DFT results

Calculations on Cs$_{3}$CmSb$_{2}$O$_{6}$ [P$\bar{3}$m1] with r²SCAN yield a net moment of 0.00 μB per formula unit.
Calculations on Sr$_{3}$Fe$_{2}$CmO$_{8}$ [Amm2] with r2SCAN+U yield a net moment of 0.00 μB per formula unit.
Calculations on AlCm3S6 [Cmc21] with r²SCAN yield a net moment of 0.00 μB per formula unit.
Calculations on CuCm$_{4}$O$_{7}$ [C2/m] with r²SCAN yield a net moment of 0.00 μB per formula unit.